First-principles data

Within HISS, a •In≡P2O dangling bond with an added F, near the Al2O3/InP(001) interface with In termination (0.3 Å inside InP from interface 2, where its bottom cation-terminated (001) surface meets Al2O3) (remark: one site in one model; the defect moves or rebonds away from this site; the site was built around H, so may be tight; a lower structure may be missing; the passivant also bonds to other atoms; not checked against measurements) is found to have an energy change upon passivation, with atoms supplied by or released as F2 molecules and the Fermi energy at the center of the InP bandgap (negative when exothermic) of -4.00 eV and a passivation reaction energy (negative if exothermic) from HF, releasing 1/2 H2, Fermi level at mid-gap of InP of -0.96 eV.
Within PBEsol on HSE06 geometries, the model's 2 O atoms bonded to three Al and one In in the amorphous Al2O3 in a stack of a-Al2O3 on a-In3GaZn2O8 (remark: atoms' shifts narrowly missed their lab check; one small model of the interface) is found to have an avg. initial-state O 1s CLS vs. mean BE in the a-Al2O3 interior of 0.52 eV, a lower end of the range of initial-state O 1s binding energy shifts from the average line inside the amorphous Al2O3 of 0.21 eV and a maximum initial-state O 1s core-level shift relative to the mean line inside the amorphous Al2O3 of 0.84 eV.
A gain peak (mostly the wag of CH2 bonded to C and Zn) in the infrared difference spectrum (after less before, reacting groups only, field normal to the surface, 20 cm-1 line width) of the step O-H* + ZnEt2 → O-ZnEt* + C2H6 on amorphous InGaZnO4 with 6.9 OH per nm² (1.2 nm² cell) was studied in r2SCAN+rVV10 (remark: such values missed their lab check in r2SCAN+rVV10; one small patch, and a learned potential made the glass; noisy force constants; the product may have lower forms), where its ω_harm equals 1190 1/cm.
Within r2SCAN, cubic zirconium monocarbide (Fm-3m, No. 225) (sheared along [11-2] on (111), cell otherwise free to relax) (remark: past the first instability in r2SCAN) is found to have a shear-induced dilatation at 38.5% shear strain of 11.8 %, a shear-induced dilatation at 42% shear strain of 13.8 %, a shear-induced dilatation at 45.5% shear strain of 15.9 %, a shear-induced dilatation at 49% shear strain of 18.1 % and a shear-induced dilatation at 52.5% shear strain of 20.1 %.
Within r2SCAN, grain boundary diffusion of Ge along the Σ5 (310)[001] symmetric tilt grain boundary in fcc Rh (remark: this method missed its lab check) is found to have a substitutional Ge energy relative to the most stable Ge site there of 0.00 eV, a ΔE(Ge_Rh–V_Rh) vs. the lowest-energy Ge configuration there of 1.13 eV and an energy penalty for Ge as an interstitial or interstitialcy relative to its most stable state there of 0.42 eV.
Within r2SCAN on r2SCAN+rVV10 geometries, intact adsorbed Si2Cl6 on bare Ge(100) p(2×2) surface with tilted dimers (areal coverage of 0.78 per square nanometer) (remark: at best metastable, as a reacted form is lower) is found to have an E_vac(with adsorbate) − E_vac(without adsorbate) of 0.53 eV.
The Be–Zn complex (BeGa–ZnGa) in hexagonal gallium(III) nitride (charge -1, spin 1/2, about C1 symmetry, nucleus: Ga with 4 N at 1.94 to 1.97 Å, 3.45 Å from the atom with the most spin) was studied in DD-PBE0 on HSE06 geometries (remark: the isotropic part lacks core polarization), where its isotropic hyperfine parameter a(⁶⁹Ga) equals -16.1 MHz and its dipolar hyperfine coupling T(⁶⁹Ga) (A∥ = A_iso + 2T) equals 0.50 MHz.
antipolar orthorhombic (Pbca) ZrO2 co-doped with 9.38 cat.% Sc and 9.38 cat.% V (zero pressure, one Zr26Sc3V3O64 SQS) was studied in LDA (remark: not checked against measurements), where its energy above the polar orthorhombic phase (Pca2_1) equals 6.0 meV per formula unit.
Br-covered InP(110) at a coverage of 12.2 Br atoms/nm², starting from the clean surface (1.47 nm^2 surface supercell) was studied in rev-vdW-DF2//r2SCAN+rVV10 (remark: a rebuilt layer, which a real surface needn't reach; r2SCAN+rVV10 missed its lab check on level shifts), where its change in the vacuum level from the unmodified surface, with potentials aligned deep in the slab equals 0.99 eV.
The etch step (*N)2SiF2 + HF(g) + HF(g) → (*N)SiF3 + *NH + HF(g) (HF breaking the Si-N back bond, with a second HF as the proton's relay; once the site has reacted with 1 HF) on β-Si3N4(10-10) slab capped with 4.5 NH2/nm² and 4.5 NH/nm² (supercell cross-section 1.32 nm²) was studied in r2SCAN+rVV10, where its Si-F distance at the transition state (a bond that the reaction forms) equals 2.17 Å, its F-H distance at the transition state (a bond that the reaction forms) equals 1.05 Å, its N-H distance at the transition state (a bond that the reaction forms) equals 1.04 Å, its F···H distance in the TS, shorter of the two bonds that break equals 1.24 Å, its F···H distance in the TS, longer of the two bonds that break equals 1.95 Å and its silicon–nitrogen separation in the transition state for the bond that breaks equals 1.87 Å.
Within HSE06, the Na–H complex (Na(Cu)–H(i)) in cuprite dicopper oxide (lowest-energy configuration for each charge state) (remark: not checked against measurements) is found to have a minimum dE_f/dε over defect orientations for biaxial tensile strain in the (001) plane, q = +1, E_F at the VBM of -55 meV/%, a maximum dE_f/dε over defect orientations for biaxial tensile strain in the (001) plane, q = +1, E_F at the VBM of -7 meV/%, a strain sensitivity of the defect formation energy under [110] uniaxial tensile stress, signed minimum over orientations (q = +1, Fermi level at VBM) of -39 meV/% and a max. dE_f/dε over orientations (uniaxial stress ∥ [110], tensile ε > 0, q = +1, E_F = E_VBM) of 2 meV/%.
F⁻-induced Si-O bond rupture with NH4⁺ present in the Si(OH)F2-OSi(OH)3 cluster model of SiO2 in aqueous media (associative mechanism, not the lowest pathway located, 3 additional explicit waters, preformed etchant complex at 1 mol/L) was studied in LC-ωPBE-D3(BJ)/SMD//B3LYP-D4 (remark: this method missed its lab check), where its Δ‡G at 25 °C (greatest increase from the reactants or any preceding local minimum) equals 62.4 kJ mol⁻¹.